Simulation summary

Calculations on Ti5ON4 (space group No. 87) (spin-orbit: if heavy) with anisotropic Eliashberg theory in r²SCAN yield an anisotropic Migdal–Eliashberg critical temperature Tc (r²SCAN, SOC-corrected where applicable) of 10.6 K. With r2SCAN meta-GGA, we obtain for Nd4GeTe3 (space group No. 139) a crystallographic density Dx of 6.82 g/cm³, an energy relative to competing phases of 30 meV atom⁻¹ and a DOS(EF) of 0.38 per eV per atom.